Computed values

Crystal & Case & Theory & Remark & Result \\
\hline
Ru at the coincidence interface of Ir(111) with Al-terminated α-Al2O3(0001) & one solute atom per 0.77 nm², matched at 3:1 surface cells, rotated by 30°, Al2O3 strained by -1.1% and -1.1% & DFT (r2SCAN) & this method missed its lab check; an idealized interface, with no sites tried inside the Al2O3; the cell's two interfaces act on each other across the thin layer & Rice-Wang change in work of separation per solute atom, solute on the Ir fracture surface (negative if embrittling) 0.02 eV; Δ(2γ_int), solute on the Ir fracture surface 0.00 J m-2 \\
SiO2 on Si0.75Ge0.25(001) biaxially strained to the Si lattice constant & Si atom (bonded to 3 O at 1.63 to 1.66 Å and 1 Si at 2.56 Å; 1.4 Å from the defect's centre; 3.2 Å into the amorphous SiO2 from the interface) at an O vacancy (charge 0; 2.2 Å into the amorphous SiO2 from the interface) in a stack & r²SCAN ΔSCF on HSE06 geometries & atoms' shifts narrowly missed their lab check; one small model of the interface; the alloy is an ordered stand-in; the frozen core made Si's shifts 12% too large in test molecules & Si 2p core-level shift relative to the same atom in the defect-free structure -0.82 eV \\
silicon-rich amorphous SiN:H network in which H makes up 13% of the atoms (Si52N56H16 cell) & one Ar atom, at one cell's bottleneck, in a ring of 6 Si and 5 N atoms, centred 0.92 Å from the nearest atom of the undisturbed glass, closest contact Ar to N 2.52 Å, at the transition state & r²SCAN+rVV10 & the glass is a bond-switching model; bonds of the glass change & net atomic charge on Ar (Bader) -0.07 e; max. glass-atom displacement 1.61 Å; host strain energy 3.36 eV; residual strain energy after gas removal 1.57 eV \\
splitting of the silicon model compound SiF3-Si(OH)3 at the Si-Si bond by the OH⁻ anion in water & 3 further explicit waters, etchant at 1 mol/L, an alternative to the lowest path found, associative path & ωB97M-V/SMD//B3LYP-D4 & this method missed its lab check; the vibrations don't confirm a saddle & Gibbs energy of activation at 25 °C taken as the largest increase from the reactants or any preceding minimum 92.0 kJ/mol \\